Calculated properties

When wurtzite magnesium telluride (P6₃mc, No. 186) is calculated with the RPA on two polymorphs, the RPA correction to ΔE relative to the starting polymorph is 0.0 meV/atom and the E_RPA − E_RPA(start) is 0.0 meV/atom.
When potassium aurate (Cmcm, No. 63) is calculated with the RPA on two polymorphs, the RPA correction to ΔE relative to the starting polymorph is 0.0 meV/atom and the E_RPA − E_RPA(start) is 0.0 meV/atom.